We ran HSE06-D3(BJ)//r2SCAN+rVV10 on the ligand transfer F* + SiCl2(CH3)2 → Cl* + SiFCl(CH3)2, which hands Cl to a top Ga atom (originally bonded to 3 N and 3 F) on GaN(0001) with three F for every four top Ga atoms (1.40 nm² slab cell) (remark: r2SCAN+rVV10 missed its lab check on barriers; a higher saddle may lie on the way; other bonds change too; the polar slab has an unscreened field) and found that its activation energy E_a, referenced to the adsorbed state is 0.66 eV, its ΔE_TS (relative to the separated reactants) is -1.10 eV, its E_TS − E_products(ads) is 1.11 eV and its highest overall barrier between any state and a later state, with the desorption step counted is 1.43 eV.
When the complex formed by a substitutional In atom and a substitutional In atom (In_Si–In_Si) in silicon (lowest-energy configuration for each charge state) is calculated with DD-r2SCAN, the V_rel (q = 0) is 22.6 Å^3, the biaxial strain coefficient of the formation energy, (001) plane, tensile strain positive, charge state q = 0 is -177 meV/%, the lowest slope of formation energy vs. tensile strain among defect orientations, uniaxial stress along [110], charge 0 is -139 meV/% and the highest slope of formation energy vs. tensile strain among defect orientations, uniaxial stress along [110], charge 0 is -27 meV/%.
When an N atom (bonded to O and Si of the surface; accepting an H bond from O) of adsorbed atomic N on amorphous SiO₂ surface with OH at an areal density of 4.1 nm⁻² (adsorbed at a surface density of 0.69 × 10¹⁴ per cm²) is calculated with PBEsol ΔSCF on r2SCAN+rVV10 geometries (remark: its lab check passed, but had no case like this; one small patch, and a learned potential made the glass; the surface is metastable, as it has a lower form; a bond of the surface opens; less sure, as electrons probably drifted into a level that the hole pulls down; about the mean of a spin-split line), the binding energy E_b of the nitrogen 1s level with respect to the vacuum level of the surface without adsorbates (calibrated to one measured line) is 405.59 eV.
When Ir at the B position (Ir_B) in hexagonal titanium diboride in No. 191 (rich limits from the elemental reference phases or the onset of spontaneous vacancy formation, neglecting secondary compound phases) is calculated with PBEsol on r2SCAN geometries (remark: not checked against measurements; may not be converged with the cell's size), the Ir impurity formation energy in the Ti-rich limit, referenced to bulk Ir is 4.90 eV and the Ir impurity formation energy in the B-rich limit, referenced to bulk Ir is 6.59 eV.
We ran PBEsol on HSE06 geometries on an O vacancy (charge 0; 4.6 Å into the amorphous SiO2 from the interface; nearest its centre are Si at 1.3 Å, Si at 1.4 Å and O at 2.2 Å) in a stack of monoclinic HfO₂(001) film on an amorphous SiO₂ substrate (remark: atoms' shifts narrowly missed their lab check; one small model of the interface) and found that its defect-induced ΔE_B(O 1s) (initial state, one atom 2.7 Å from the defect center, higher of 2 distinct values there) is 0.06 eV, its initial-state Si 2p BE with the defect minus that without it, for one atom 3.0 Å from the defect center is 0.00 eV, its initial-state O 1s BE with the defect minus that without it, for one atom 3.0 Å from the defect center is 0.04 eV, its initial-state O 1s BE with the defect minus that without it, for one atom 3.1 Å from the defect center is 0.08 eV, its initial-state Si 2p BE with the defect minus that without it, for one atom 3.3 Å from the defect center is -0.02 eV and its initial-state Si 2p BE with the defect minus that without it, for one atom 3.4 Å from the defect center is 0.02 eV.
We ran r2SCAN on interstitial Fe (Feᵢ) in hexagonal vanadium aluminum carbide in No. 194 and found that its Fe magnetic moment is 1.96 Bohr magnetons, its trace of the relaxation volume tensor is 12.9 Å^3, its shortest iron-aluminum distance is 2.17 angstrom and its shortest iron-vanadium distance is 2.45 angstrom.
We ran RPBE on diffusion of the pair of substitutional Cu and a vacancy on Ta sites along the (10-13) twin boundary in WC-type TaN (remark: not checked against measurements; not relaxed in its magnetic state) and found that its migration barrier along the easiest direction, referenced to bulk is -0.71 eV and its migration barrier in the easiest direction minus the bulk's, plus the segregation energy is -3.40 eV.
We ran harmonic transition-state theory on r2SCAN+rVV10//rev-vdW-DF2 on the reaction SiHOC(CH3)(CHC(CH3)(O))* → acac* + SiH* on Ir(100) (acac: acetylacetonate) (remark: the same calculation in rev-vdW-DF2 missed its lab check on barriers) and found that its log10 of the forward rate coefficient in s⁻¹ at 200 °C is 9.6, its log10 of the forward rate coefficient in s⁻¹ at 300 °C is 10.2, its log10 of the forward rate coefficient in s⁻¹ at 400 °C is 10.6 and its log₁₀(k_−1/s⁻¹), reverse step, per site with θ = 1 for each reacting adsorbate, T = 300 °C is 4.1.
We ran r2SCAN-D4//ωB97X-D3(BJ) on the reactant-complex minimum on the gas-phase potential energy surface for the protolysis YCl₃ + CH₃CH(CH₃)OH → Y(CH₃CH(CH₃)O)Cl₂ + HCl (2S+1 = 1) (remark: not checked against measurements) and found that its enthalpy change from the free reactants at 298 K is -144.2 kJ/mol.
We ran LAK on r2SCAN geometries on a Zn atom (bonded to 4 O; 3.44 Å from the defect) at an O vacancy holding one H (charge +1; as H on metal; the missing O was bonded to 1 In and 3 Zn; nearest metals Zn at 2.0 Å, Zn at 2.1 Å, In at 2.4 Å, Zn at 2.8 Å and Zn at 3.4 Å) in a-In-Zn-O (cation ratio In:Zn = 1:3) (remark: such values missed their lab check; a learned potential made the glass) and found that its QCC C_Q for Zn-67 is 10.6 MHz.
We ran PBEsol on the surface step with line direction [0001] on the (101̄0) plane of hexagonal cobalt in No. 194 (monolayer-high step on the unreconstructed (61̄5̄0) vicinal surface, 13.5 Å wide terraces with closely spaced top two planes, PBEsol minimum-energy edge termination with 7-fold coordinated Co as its least coordinated atom) (remark: the same calculation in r2SCAN+rVV10 missed its lab check) and found that its energy to form one repeat length of step edge is 630 meV and its step formation energy β per unit length is 159.1 meV/Å.
When an O atom (bonded to 3 Ga; 3.38 Å from the defect) at an O vacancy (charge +2; the missing O was bonded to 3 Ga; nearest metals Ga at 1.9 Å, Ga at 2.8 Å, Ga at 2.9 Å, Ga at 3.1 Å and Ga at 3.6 Å) in amorphous Ga-Zn oxide (Ga:Zn = 5:1) is calculated with HSE06 on r2SCAN geometries (remark: such values missed their lab check; a learned potential made the glass; includes a lasting rearrangement of the glass), the oxygen-17 quadrupolar coupling C_Q is 5.75 MHz.
We ran RPBE//rev-vdW-DF2 on the reaction Mo((CH3)3CN)2Cl2(g) + 2 Al(CH3)3(g) → Mo(s) + 2 Al(CH3)2Cl(g) + 2 CH3C(CH2)CH3(g) + 1/2 HCN(g) + 3/4 H2(g) + 3/4 N2(g) + 3/2 CH4(g) (remark: this method missed its lab check, putting depositions too far uphill) and found that its ΔE_el for the reaction is -0.39 eV, its reaction Gibbs energy at 200 °C with all gaseous species at partial pressures of 1 bar is -3.80 eV, its reaction Gibbs energy at 300 °C with all gaseous species at partial pressures of 1 bar is -4.43 eV and its reaction Gibbs energy at 400 °C with all gaseous species at partial pressures of 1 bar is -5.06 eV.
We ran r2SCAN+rVV10 on rev-vdW-DF2 geometries on an ordered monolayer of the carboxylic acid C13H10O2 (R-COOH → RCOO* + ½ H2, R = biphenyl-4-yl) on unmodified aluminum (111) (packing density 3.63 molecules/nm², 1 per supercell) (remark: not checked against measurements) and found that its work function of the bare surface is 4.17 eV.
When the complex formed by Te at the As position and a missing Ga atom (Te_As–v_Ga) in gallium arsenide (charge 0, spin 1, about C3v symmetry, nucleus: As with 3 Ga at 2.44 to 2.46 Å, with the most spin, mean of 3 alike) is calculated with r2SCAN on HSE06 geometries (remark: the ground state is unsure; probably depends on the cell's size), the spin density integrated over the atom's Voronoi cell is 0.316 electrons.
We ran HSE06 on a V_Si–H complex near the interface of HfO₂ on Si(001) (top interface HfO₂/Si(001), no. 1, 3.1 Å on the Si side) (remark: one site in one model; this method missed its lab check) and found that its Fermi-contact term A_iso for Si-29, atom of highest spin density, q = -2 is -455.7 MHz.
We ran RPBE on Ti diffusion along the symmetric tilt grain boundary of hcp Ru with boundary plane (112̄3) and tilt axis [11̄00] (remark: the same calculation in r2SCAN missed its lab check) and found that its Ti–V pair migration energy along [11̄00] (Ru sites) is 1.26 eV, its Ti–V pair migration energy along [112̄2̄] (Ru sites) is 1.55 eV and its Ti interstitial/interstitialcy migration energy, [11̄00] direction is 0.83 eV.
We ran rev-vdW-DF2 on CH2 adsorbed on Si-terminated tetragonal WSi2(112) precovered with 4.8 CH3 per nm² (1.24 nm² cell) and found that its net atoms-in-molecules (AIM) charge of the adsorbate is -1.41 e, its ΔΦ (after minus before adsorption) is -0.12 eV and its wavenumber of the stiffest harmonic adsorbate mode is 2933 cm-1.
When diffusion of interstitial Ru in cubic hafnium carbide in No. 225 is calculated with HSE06 on r2SCAN geometries (remark: not checked against measurements; a hybrid on so coarse a k-mesh is unreliable in a metal), the activation energy for migration in three dimensions is 1.13 eV.
When the B–vacancy pair (B_Ge–v_Ge) in germanium (spin-polarized, total moment 1 μB at charge state 0 and 0 μB at charge state -1) is calculated with HISS (remark: the spin is unsure; a lower electronic state was found; the pair isn't bound at some charges; such barriers missed their lab check, and real ones can be far lower), the Marcus hole-capture barrier, q = -1 is 0.03 eV.
When the complex formed by Si at the Hf position and interstitial Li (Si_Hf–Liᵢ) in baddeleyite-type hafnium oxide (0 charge state, S = 1/2, symmetry close to C1) is calculated with r2SCAN on HSE06 geometries (remark: this charge is never the stable one), the net unpaired spin on all hafnium atoms combined is 0.04 electrons, the net unpaired spin on all lithium atoms combined is 0.12 electrons, the net unpaired spin on all oxygen atoms combined is 0.31 electrons and the net unpaired spin on all silicon atoms combined is 0.53 electrons.
We ran r2SCAN+rVV10//rev-vdW-DF2 on the reaction HfCpCl3(g) + (CH3)3CNH2(g) → HfN(s) + CH3C(CH2)CH3(g) + 5/2 C2H2(g) + 3 HCl(g) (remark: this method missed its lab check, putting depositions too far uphill) and found that its ΔE_el for the reaction is 9.30 eV, its reaction Gibbs energy at 200 °C with all gaseous species at partial pressures of 1 bar is 5.47 eV, its reaction Gibbs energy at 300 °C with all gaseous species at partial pressures of 1 bar is 4.81 eV and its reaction Gibbs energy at 400 °C with all gaseous species at partial pressures of 1 bar is 4.13 eV.
When the band of the Si-O stretch of OH bonded to Si (the higher in wavenumber of 2 such; one mode per cell) at the reacting site before the step O-H* + Hf(NMe2)4 → O-Hf(NMe2)3* + HNMe2 on OH-functionalized 4H-SiC(0001) with one group per top-layer Si atom (1.0 nm² per periodic cell) is calculated with PBEsol (remark: an idealized termination), the harmonic vibrational frequency is 885 cm-1.
When F at the O position (F_O) in theta-alumina (O site with 3 Al ligands, mean bond length 1.79 Å, net spin moment 0 μB when the charge is +1 and 1 μB when it is 0, metastable geometry at charge +1) is calculated with HISS (remark: one charge is never the lowest (negative U); from an extrapolated curve; such values missed their lab check), the reorganisation energy λ for q = 0, starting at the q = +1 equilibrium geometry is 2.92 eV and the Huang-Rhys parameter for charge state 0, from the relaxed geometry of charge state +1 is 49.
When a free-standing (011̄1) film of 6 cation layers cut from hexagonal (P-3m1) La₂O₃ (peroxide-capped faces, 2 added O per face per 55 Å² cell, 2×1 periodicity, orientation indexed to a = 3.9 Å, b = 3.9 Å, c = 6.1 Å) is calculated with r2SCAN+rVV10 (remark: not checked against measurements), the mean bond distance from surface O to its 3 nearest-neighbor cations is 2.31 angstrom, the average Bader charge of surface O_3c is -1.35 e, the mean bond distance from surface O to its 4 nearest-neighbor cations is 2.37 angstrom, the average Bader charge of surface O_4c is -1.36 e, the surface peroxide O mean bond length, 2-fold cation coordination is 2.54 angstrom and the surface average Bader charge of peroxidic oxygen bound to 2 cations is -0.70 e.
When the reaction H2* + I* → HI* + H* on Al-terminated θ-CuAl2(001) precovered with 6.8 I per nm² (slab cell with a surface area of 1.46 nm²) is calculated with r2SCAN+rVV10//rev-vdW-DF2 (remark: the same calculation in rev-vdW-DF2 missed its lab check on clean surfaces' barriers; the surface itself rearranges; the path may rise further; only an estimate, as no saddle converged), the transition-state energy relative to the separately adsorbed reactants is 0.58 eV and the E_TS − E(separately adsorbed products) is 0.61 eV.
When an O atom (bonded to 1 In and 3 Zn; 3.87 Å from the defect) at interstitial H (charge -1; as a hydroxyl; nearest metals Zn at 2.2 Å, In at 2.4 Å, In at 2.6 Å, Zn at 2.7 Å and Zn at 2.8 Å) in amorphous In-Ga-Zn oxide (In:Ga:Zn = 2:1:3) is calculated with r2SCAN (remark: not checked against measurements; a learned potential made the glass; it may ionize in a larger cell; metals trap two of the electrons, and in HSE06 such forms are almost never as stable as charge +1; without the cell's charged background, about 0.2 eV higher per unit of positive charge; with the core hole its sign may differ), the initial-state ΔBE(O 1s) vs. the O mean in the defect-free film is 0.07 eV and the initial-state O 1s core-level shift (CLS) from the same atom's binding energy in the pristine structure is -0.08 eV.
When a bilayer of boron phosphide on WSSe (S-W-Se from the bottom) in AbA Cb stacking (stacking listed bottom to top, anions in uppercase, layers strained to a common in-plane lattice constant) is calculated with rev-vdW-DF2 with spin-orbit coupling (remark: not checked against measurements), the valence band edge E_v(K) relative to the vacuum above the top surface is -4.824 eV, the layer-projected weight of the valence band maximum (VBM) on layer 1 from the bottom is 90 %, the layer-projected weight of the valence band maximum (VBM) on layer 2 from the bottom is 10 %, the CBM at K vs. vacuum (top surface) is -4.443 eV, the layer-resolved CBM weight (layer 1, numbered bottom to top) is 2 % and the layer-resolved CBM weight (layer 2, numbered bottom to top) is 98 %.
When the wurtzite polymorph of GaN with P substituting for 2.08 of every 100 anions (σ = 0, Ga₄₈PN₄₇ supercell) is calculated with HSE06 (remark: not checked against measurements), the static dielectric tensor component ε_11 = ε_22 at constant strain (3 ∥ c) is 9.41 and the ε_zz (static, z ∥ c) at constant strain is 10.46.
When a freestanding ZrO₂ membrane with (001) faces and 6 cation layers, derived from the monoclinic P21/c polymorph (2×1 cell, bare, doped with 2 N for O and 1 O vacancy per 54 Å² cell, dopants in the middle layers) is calculated with r2SCAN on r2SCAN+rVV10 geometries (remark: not checked against measurements; the doped film is only metastable), the energy of solution of nitrogen from NH₃, releasing H₂O is 3.185 eV per N and the magnitude of the doping-induced change in the vacuum-level step is 0.15 eV.
We ran G0W0@ωB97X-D3(BJ)//ωB97X-D3(BJ) on gaseous AlCl3 (name: aluminium trichloride) (remark: not checked against measurements) and found that its vertical ionization energy from occupied level 2 (counted from the HOMO, degenerate levels as one) is 12.7 eV, its vertical ionization energy from occupied level 3 (counted from the HOMO, degenerate levels as one) is 13.3 eV, its vertical ionization energy from occupied level 4 (counted from the HOMO, degenerate levels as one) is 14.2 eV, its vertical ionization energy from occupied level 5 (counted from the HOMO, degenerate levels as one) is 16.0 eV, its vertical ionization energy from occupied level 6 (counted from the HOMO, degenerate levels as one) is 25.4 eV and its vertical ionization energy from occupied level 7 (counted from the HOMO, degenerate levels as one) is 25.9 eV.
When the dissociation of adsorbed SiI₃N(CH₃)₂ into adsorbed SiI₂N(CH₃)₂ and adsorbed I on the Si-terminated (021) surface of ZrSi₂ (c < a < b setting) is calculated with r2SCAN+rVV10//rev-vdW-DF2 (remark: the same calculation in rev-vdW-DF2 missed its lab check), the reaction barrier measured from the adsorbed reactant is 0.11 eV and the apparent activation energy relative to the gas-phase reactant is -0.88 eV.